Simulation summary

| Crystal | Space group | System | Theory | Remark | Result |
|---|---|---|---|---|---|
| ordered Hf₀.₅Zr₀.₅O₂ | Cmmm, #65 | W interstitial | DD-RSH-CAM | a lower state may be missing; spin-orbit coupling matters here, and is left out; less sure for a partly filled d or f shell; this method missed its lab check | transition level above valence band (+5/+4) 3.18 eV; transition level below conduction band (+5/+4) 3.27 eV; transition level above valence band (+4/+3) 3.53 eV; transition level below conduction band (+4/+3) 2.92 eV; transition level above valence band (+3/+2) 4.03 eV; transition level below conduction band (+3/+2) 2.42 eV |
| 2×1-reconstructed clean Ge(001) | - | reaction BH3(g) → BH2* + H* (dissociative adsorption; BH2 goes to the Sn atom and H to the Ge atom) at the two atoms of one dimer (bare Ge and bare Sn), 2.56 nm² surface cell | HSE06-D3(BJ)//r²SCAN+rVV10 | not checked against measurements; the adsorbed state is at another site | adsorption energy before reaction (negative if bound) -1.45 eV |